{"formula": "Al3PtMn2", "sg": "P4/mmm, No. 123", "xc": "BEEF-vdW", "net magnetic moment [μB/atom]": 0.49}
{"formula": "zinc metasilicate ilmenite", "case": "Se(Zn) center, 1/8 substitution", "xc": "BLYP", "calculated widest gap near the Fermi level [eV]": 2.049, "calculated gap between filled and empty levels [eV]": 2.049}
{"formula": "SnIn2AgAu2", "sg": "P-4m2, No. 115", "case": "Zn(Au) center, 1/8 substitution", "xc": "r2SCAN+rVV10", "density of states within about 0.4 eV of the Fermi level [states/eV per atom]": 0.335}
{"formula": "Cu2Ta", "sg": "P6/mmm, No. 191", "case": "(11-20) surface, 4.2 Å thick", "xc": "vdW-DF3-opt1", "remark": "doubtful: it includes the strain energy of another functional's geometry", "surface energy [J/m2]": 2.30}
{"formula": "ordered TiIn0.5Ga0.5", "sg": "P4/mmm, No. 123", "case": "(110) surface, 4.1 Å thick", "xc": "r2SCAN+D3(BJ)", "work function [eV]": 4.24}
{"formula": "Mo9Nb3S6As2Se16", "sg": "P31m, No. 157", "case": "two solute atoms near each other", "xc": "HSE06+D3(BJ)", "remark": "doubtful: it includes the strain energy of another functional's geometry", "interaction energy of the pair (negative for attraction) [eV]": -0.026}
{"formula": "dicalcium cuprate (Ca2CuO3)", "sg": "Immm, No. 71", "xc": "HISS", "density of states within about 0.4 eV of the Fermi level [states/eV per atom]": 0.094}
{"formula": "Ag2Pd7Ca3", "sg": "C2/m, No. 12", "xc": "r2SCAN+SOC", "density of states within about 0.4 eV of the Fermi level [states/eV per atom]": 0.431}
{"formula": "LaMnSiN", "sg": "P4/nmm", "case": "Fe substituting for Mn, 1 in 8", "xc": "hybrid DFT (HSE06)", "remark": "doubtful: it includes the strain energy of another functional's geometry", "substitution energy [eV]": -0.68}
{"formula": "In2Cs2As2O", "sg": "C2/m, No. 12", "xc": "HSE12", "calculated band gap [eV]": 1.90}
{"formula": "PdMg2", "sg": "I4/mcm, No. 140", "case": "(100) surface, 9.5 Å thick", "xc": "DFT (r2SCAN)", "surface energy [J/m2]": 1.30}
{"formula": "half-Heusler IrNbGe", "case": "Ir(Ge) (q = 0) center, supercell size: 48 atoms", "xc": "DD-r2SCANH", "remark": "doubtful", "calculated gap between filled and empty levels [eV]": 0.166}
{"formula": "Np4SO3", "sg": "Pm-3m, No. 221", "xc": "DFT (PBEsol)", "shear modulus (Hill average) [GPa]": 90.99, "Young's modulus (Hill average) [GPa]": 230.0, "highest zone-centre vibration of the computed cell [cm⁻¹]": 447.9, "largest spin moment on one atom [μB]": 3.158, "energy of mixing from NpS and NpO in the Fm-3m structure [meV/atom]": 167.6, "Poisson's ratio (Hill average)": 0.264}
{"formula": "Co4Fe", "sg": "P-3m1, No. 164", "xc": "DFT (PBEsol)", "transverse speed of sound in a polycrystal [km/s]": 3.001, "elastic Debye temperature [K]": 457.2}
{"formula": "RbAuTe", "sg": "P63/mmc", "case": "(11-20) surface, 7.0 Å film", "xc": "DFT (r2SCAN)", "electron affinity [eV]": 2.64}
{"formula": "AlTi4", "sg": "Imma, No. 74", "case": "(100) surface, 6.6 Å thick", "xc": "DFT (PBEsol)", "surface energy [J/m2]": 2.07}